Simulation summary

Task: estimate the r²SCAN ΔSCF result for an O atom (neighbours Zn at 1.98 Å (which has 4 O), Zn at 2.00 Å (5 O), In at 2.07 Å (5 O), In at 2.29 Å (4 O); 2.69 Å from the defect) at interstitial H (charge -1; as H on metal; nearest metals In at 1.8 Å, In at 2.9 Å, Zn at 3.3 Å, In at 3.4 Å and Zn at 3.5 Å) in reduced-density amorphous InGaZnO₄ (ρ = 5.24 g cm⁻³) (remark: not checked against measurements; a learned potential made the glass; usually not the lowest form at this charge; without the cell's charged background, about 0.2 eV higher per unit of positive charge).
Answer: O 1s binding energy relative to the average for oxygen in the defect-free film -0.49 eV

Task: estimate the HSE06 (partly with r²SCAN force constants) + T-matrix and Boltzmann transport result for C(O) in monoclinic HfO₂ (P2₁/c) (threefold-coordinated O site, -2 charge state, free-carrier scattering neglected, directionally averaged) (remark: the same calculation in r2SCAN missed its lab check on dopants that give free carriers; the defect's scattering is probably a little low; the host's anharmonic force constants fit less well than usual).
Answer: lattice thermal conductivity at 300 K for a defect concentration of 1 × 10¹⁷ cm⁻³ 13.1 W/(m·K), lattice component of the thermal conductivity at 300 K with 1 × 10¹⁸ defects per cm³ 13.0 W/(m·K), κ_L at 300 K with 1 × 10¹⁹ defects/cm³ 12.7 W/(m·K), κ_latt(300 K) at a defect concentration of 1×10²⁰ cm⁻³ 10.9 W/(m·K) and lattice thermal conductivity at 300 K for a defect concentration of 1 × 10²¹ cm⁻³ 6.40 W/(m·K)

Task: estimate the PBEsol ΔSCF on r²SCAN+rVV10 geometries result for a Mo atom (bonded to 2 O and 2 Cl, and to O and Mo of the surface) of intact adsorbed MoO2Cl2 on Mo(110) with half a monolayer of O adsorbed at three-fold hollows in a (2×1) pattern (at a coverage of 0.89/nm²) (remark: its lab check passed, but had no case like this; partly dissociated, with a bond stretched by over 18%; less sure for a transition metal in a compound).
Answer: binding energy of the Mo 3d5/2 photoemission line (zero at the Fermi level, calibrated using one measured line) 229.63 eV and E_B(Mo 3d5/2) − E_B(substrate Mo 3d5/2) 1.74 eV

Task: estimate the HSE06 on r²SCAN geometries result for an In atom (neighbours O at 2.08, 2.11, 2.13 and 2.16 Å; nearest metal Zn at 3.13 Å; 2.22 Å from the defect) with the most spin in its sphere at an O vacancy (charge +1; the missing O was bonded to 3 In and 1 Ga; nearest metals Ga at 1.7 Å, In at 2.2 Å, In at 2.5 Å, In at 2.9 Å and In at 3.4 Å) in non-crystalline In–Ga–Zn oxide with [In]:[Ga]:[Zn] = 3:1:1 (remark: a learned potential made the glass; this form is never the stable one in HSE06).
Answer: local s spin magnetization inside the PAW sphere 0.073 electrons, p-orbital spin population in the atom's PAW sphere 0.060 electrons and local d spin magnetization in the PAW sphere 0.012 electrons

Task: estimate the RPBE//r²SCAN+rVV10 result for the reaction O-SiMe3* + MgCp2 → O-Mg(C5H5)* + Si(C5H5)Me3 (inhibitor's displacement; following O-H* + SiMe3(NMe2) → O-SiMe3* + HNMe2; the grafted Si is bonded to one O of the surface) on OH-terminated α-cristobalite SiO₂(101), 4.9 single SiOH/nm² (1.63 nm² simulation cell) (remark: not checked against measurements).
Answer: precursor-state adsorption energy before reaction (negative = bound) 0.59 eV, energy of reaction between isolated reactants and isolated products 0.47 eV, reaction energy at the most stable site found, from separated reactants to separated products 0.32 eV, energy of reaction from isolated reactants to adsorbed products, before any product desorbs 0.74 eV and product desorption energy -0.27 eV

Task: estimate the RPBE-D3//r²SCAN+rVV10 result for HfCp(NMe2)3 adsorbed on Si(100)-(2×1), with one OH and one H on each dimer, and every OH on the same side of the row (coverage 0.85 per nm², intact) (remark: not checked against measurements).
Answer: adsorption energy (negative if bound) -0.89 eV

Task: estimate the rev-vdW-DF2 result for the step in which adsorbed CH₂C(C)C(C)CHO and adsorbed O react to give adsorbed CH₂C(C)C(C)CO and adsorbed OH on Ru(0001) (remark: this method missed its lab check).
Answer: reaction barrier referenced to the separately adsorbed reactants 1.75 eV

Q: What does harmonic transition-state theory on r²SCAN+rVV10//rev-vdW-DF2 give for the reaction CH3CH(CH2)NC(CH2)N* → CH3C(CH2)NC(CH2)N* + H* on Ni/Si-terminated NiSi(111) (remark: the same calculation in rev-vdW-DF2 missed its lab check on barriers; a much lower path may exist)?
A: The base-10 logarithm of the forward reaction rate constant in s⁻¹ at 200 °C is -0.1, the base-10 logarithm of the forward reaction rate constant in s⁻¹ at 300 °C is 2.3, the base-10 logarithm of the forward reaction rate constant in s⁻¹ at 400 °C is 4.0 and the log10 of the reverse rate coefficient in s⁻¹ per surface site at 300 °C, for unit coverages of the reacting species is 0.3.

Task: estimate the HSE06 result for Oᵢ-Oᵢ in monoclinic ZrO₂ (P2₁/c) (charge +1, spin 1/2, about C1 symmetry, nucleus: Zr with 8 O at 2.10 to 2.28 Å, 2.22 Å from the atom with the most spin) (remark: the isotropic part is numerically unsure by about 3 MHz; the isotropic part lacks core polarization).
Answer: smallest-magnitude principal value of the ⁹¹Zr hyperfine tensor 7.76 MHz, ⁹¹Zr hyperfine interaction tensor eigenvalue of second-largest magnitude 8.44 MHz and largest-magnitude principal value of the ⁹¹Zr hyperfine tensor 8.98 MHz

Task: estimate the optB88-vdW//r²SCAN+rVV10 result for Mo(CO)6 adsorbed on a full inhibitor layer of pivalic acid (bound by tBuCOOH + OH* → C5H9O2* + H2O; 3.6 per nm²) on a-Al₂O₃ with an OH site density of 7.2 sites/nm² (1.11 nm² periodic slab model) (remark: not checked against measurements; one patch of a glass that a learned potential made; the slab has a lower form).
Answer: adsorption energy of the intact molecule, negative when bound -0.50 eV

Q: What does PBEsol (partly with r²SCAN force constants) + T-matrix and Boltzmann transport give for Alᵢ in beta-Si₃N₄ (charge state +3, free-carrier scattering neglected, directionally averaged) (remark: the same calculation in r2SCAN missed its lab check on dopants that give free carriers; the defect's scattering is probably a little low; this method makes the pure crystal's conductivity far too high; a defect's relative effect may be much too large)?
A: The number density of defects degrading the 300 K lattice thermal conductivity by 10% is 9.6e+18 cm⁻³ and the number density of defects degrading the 300 K lattice thermal conductivity by 50% is 1.5e+20 cm⁻³.

Q: What does r²SCAN+rVV10 give for Ca adatom on free-standing 1H-WS₂ monolayer with a W monovacancy (remark: not checked against measurements; a trap on the path costs more to leave; leaving the opening costs more)?
A: The out-of-plane migration barrier through the layer from the landing site is 0.64 eV.